AcAlO3 (Pm-3m) by G0W0@r2SCAN => hole Fermi-surface complexity factor from one-shot GW 2.3, single-shot GW effective mass of holes in the lightest direction 1.52 m_0, one-shot GW effective mass of holes in the heaviest direction 1.52 m_0, assured p-type complexity factor calculated with G0W0 2.3, assured DOS mass m$_d$* for holes from G₀W₀ 2.68 m_0